First-principles data

- Cd2SnSiO6 (R3): PBE0 calculated widest gap in the density of states around E_F 4.079 eV, calculated electronic gap between occupied and empty levels 4.079 eV
- SrCa5O6 (C2/m, monoclinic), substitutional Bi impurity at the Ca site (Bi_Ca) (site 1 of 3), 1 in 15: r2SCAN meta-GGA net spin magnetisation per cell 1 Bohr magnetons, largest atomic spin magnetic moment 0.193 Bohr magnetons
- Sc2GaAl3N6 (P4mm), Y substituting for Sc (site 1 of 2), 1 in 8: SCAN+rVV10 (remark: doubtful: it includes the strain energy of another functional's geometry) energy of substitution 1.92 eV
- Pd4Cu3In2 (C2/m, monoclinic), neutral Cu-on-Pd antisite (Cu_Pd) (next to 6 Cu, 3 In and 3 Pd), 36-atom cell: BEEF-vdW DOS near E_F (about ±0.4 eV) 0.340 states/eV per atom